First-principles data

LAK on r2SCAN geometries predicts that an O atom (bonded to 3 In and 1 Zn at 1.91 to 2.41 Å) in low-density amorphous InGaZnO4 (5.24 g/cm³) (defect-free, quenched sample 3) (remark: such values missed their lab check; a learned potential made the glass) has a ¹⁷O QCC (C_Q) of 2.41 MHz.